{"compound": "FeMoCl6", "space_group": "R3, No. 146", "system": "element: Mo", "method": "PBEsol+U+V", "average linear-response Hubbard U [eV]": 4.15, "linear-response inter-site V averaged over the ligands [eV]": 0.53, "d character of the VBM (PBEsol+U+V) [%]": 33}
{"compound": "βII-lithium manganese silicate", "system": "element: Mn", "method": "PBEsol+U+V", "average linear-response Hubbard U [eV]": 6.44, "linear-response inter-site V averaged over the ligands [eV]": 0.98, "d character of the VBM (PBEsol+U+V) [%]": 21}
{"compound": "rhombohedral LaFeO3", "space_group": "R-3c", "system": "element: Fe", "method": "PBEsol+U+V", "average linear-response Hubbard U [eV]": 6.21, "linear-response inter-site V averaged over the ligands [eV]": 0.96, "d character of the VBM (PBEsol+U+V) [%]": 12}
{"compound": "Zn2Fe3O6", "space_group": "C2/m, No. 12", "system": "element: Fe", "method": "PBEsol+U+V", "average linear-response Hubbard U [eV]": 6.27, "linear-response inter-site V averaged over the ligands [eV]": 0.81, "d character of the VBM (PBEsol+U+V) [%]": 13}
{"compound": "CrVO3", "space_group": "R32, No. 155", "system": "element: V", "method": "PBEsol+U+V", "average linear-response Hubbard U [eV]": 6.02, "linear-response inter-site V averaged over the ligands [eV]": 1.09, "d character of the VBM (PBEsol+U+V) [%]": 48}
{"compound": "Mn2InO4", "space_group": "Imma, No. 74", "system": "element: Mn", "method": "PBEsol+U+V", "average linear-response Hubbard U [eV]": 7.07, "linear-response inter-site V averaged over the ligands [eV]": 1.00, "d character of the VBM (PBEsol+U+V) [%]": 19}
{"compound": "Fe2OBr4", "space_group": "P-1, No. 2", "system": "element: Fe", "method": "PBEsol+U+V", "average linear-response Hubbard U [eV]": 5.36, "linear-response inter-site V averaged over the ligands [eV]": 0.32, "d character of the VBM (PBEsol+U+V) [%]": 6}
{"compound": "CaNiO2", "space_group": "Fd-3m, No. 227", "system": "element: Ni", "method": "PBEsol+U+V", "average linear-response Hubbard U [eV]": 7.39, "linear-response inter-site V averaged over the ligands [eV]": 0.76, "d character of the VBM (PBEsol+U+V) [%]": 10}
{"compound": "FeMoO(PO4)", "space_group": "C2/c, No. 15", "system": "element: Fe", "method": "PBEsol+U+V", "average linear-response Hubbard U [eV]": 7.16, "linear-response inter-site V averaged over the ligands [eV]": 0.94, "d character of the VBM (PBEsol+U+V) [%]": 50}
{"compound": "MnV2O4", "space_group": "I41/a", "system": "element: V", "method": "PBEsol+U+V", "average linear-response Hubbard U [eV]": 5.84, "linear-response inter-site V averaged over the ligands [eV]": 0.98, "d character of the VBM (PBEsol+U+V) [%]": 50}
{"compound": "MnV2O5", "space_group": "C2/c, No. 15", "system": "element: Mn", "method": "PBEsol+U+V", "average linear-response Hubbard U [eV]": 7.48, "linear-response inter-site V averaged over the ligands [eV]": 1.07, "d character of the VBM (PBEsol+U+V) [%]": 31}
{"compound": "NiTcO3", "space_group": "P-31c, No. 163", "system": "element: Tc", "method": "PBEsol+U+V", "average linear-response Hubbard U [eV]": 4.66, "linear-response inter-site V averaged over the ligands [eV]": 0.95, "d character of the VBM (PBEsol+U+V) [%]": 29}
{"compound": "SrMnCl4", "space_group": "I4_1/a, No. 88", "system": "element: Mn", "method": "PBEsol+U+V", "average linear-response Hubbard U [eV]": 4.94, "linear-response inter-site V averaged over the ligands [eV]": 0.18, "d character of the VBM (PBEsol+U+V) [%]": 8}
{"compound": "Rb2FeO3", "space_group": "Cmcm, No. 63", "system": "element: Fe", "method": "PBEsol+U+V", "average linear-response Hubbard U [eV]": 7.12, "linear-response inter-site V averaged over the ligands [eV]": 1.39, "d character of the VBM (PBEsol+U+V) [%]": 12}
{"compound": "Mn3W2Br12", "space_group": "C2/m", "system": "element: W", "method": "PBEsol+U+V", "average linear-response Hubbard U [eV]": 3.03, "linear-response inter-site V averaged over the ligands [eV]": 0.19, "d character of the VBM (PBEsol+U+V) [%]": 52}
{"compound": "MnWI5", "space_group": "Ama2, No. 40", "system": "element: W", "method": "PBEsol+U+V", "average linear-response Hubbard U [eV]": 2.98, "linear-response inter-site V averaged over the ligands [eV]": 0.09, "d character of the VBM (PBEsol+U+V) [%]": 30}
{"compound": "MgVO2", "space_group": "R-3m, No. 166", "system": "element: V", "method": "PBEsol+U+V", "average linear-response Hubbard U [eV]": 5.87, "linear-response inter-site V averaged over the ligands [eV]": 0.74, "d character of the VBM (PBEsol+U+V) [%]": 75}
{"compound": "AgMn2FeSe4", "space_group": "I-42m", "system": "element: Fe", "method": "PBEsol+U+V", "average linear-response Hubbard U [eV]": 5.53, "linear-response inter-site V averaged over the ligands [eV]": 0.42, "d character of the VBM (PBEsol+U+V) [%]": 24}
{"compound": "GaCrV2O6", "space_group": "R3, No. 146", "system": "element: V", "method": "PBEsol+U+V", "average linear-response Hubbard U [eV]": 5.92, "linear-response inter-site V averaged over the ligands [eV]": 0.98, "d character of the VBM (PBEsol+U+V) [%]": 47}
{"compound": "V2(PO4)N", "space_group": "Fdd2, No. 43", "system": "element: V", "method": "PBEsol+U+V", "average linear-response Hubbard U [eV]": 6.47, "linear-response inter-site V averaged over the ligands [eV]": 1.21, "d character of the VBM (PBEsol+U+V) [%]": 48}
{"compound": "RbLiMnO2", "space_group": "I-4m2, No. 119", "system": "element: Mn", "method": "PBEsol+U+V", "average linear-response Hubbard U [eV]": 6.23, "linear-response inter-site V averaged over the ligands [eV]": 1.05, "d character of the VBM (PBEsol+U+V) [%]": 30}
{"compound": "BaMnO2", "space_group": "P2_1/c, No. 14", "system": "element: Mn", "method": "PBEsol+U+V", "average linear-response Hubbard U [eV]": 6.51, "linear-response inter-site V averaged over the ligands [eV]": 1.03, "d character of the VBM (PBEsol+U+V) [%]": 22}
{"compound": "LiFe4CrO8", "space_group": "C2/m, No. 12", "system": "element: Cr", "method": "PBEsol+U+V", "average linear-response Hubbard U [eV]": 6.60, "linear-response inter-site V averaged over the ligands [eV]": 1.14, "d character of the VBM (PBEsol+U+V) [%]": 21}
{"compound": "BaCoIO6", "space_group": "P312, No. 149", "system": "element: Co", "method": "PBEsol+U+V", "average linear-response Hubbard U [eV]": 8.70, "linear-response inter-site V averaged over the ligands [eV]": 1.25, "d character of the VBM (PBEsol+U+V) [%]": 9}